r2SCAN+rVV10 run on GaZnCoRh in F4̄3m, Rh_{Co}×, 32-site supercell, all Δμ = 0 relative to the elemental phases finished: defect formation enthalpy ΔH_f = -1.22 eV
r2SCAN-L run on Cd₄Se₃Te in P3m1, Cdᵢ×, 48-site supercell, all Δμ = 0 relative to the elemental phases (remark: doubtful: it includes the strain energy of another functional's geometry) finished: defect formation enthalpy ΔH_f = 1.61 eV
MACE-MPA-0 (machine-learned potential) run on AgAu₂Ba₈P in P2/m, Va_{Au}×, 24-site supercell, all Δμ = 0 relative to the elemental phases finished: defect formation enthalpy ΔH_f = 1.60 eV
r2SCAN+D3(BJ)-ATM run on SrZn2F6 in C2/m, neutral Cu interstitial, 36-atom cell, from the pure elements finished: defect formation enthalpy ΔH_f = 3.91 eV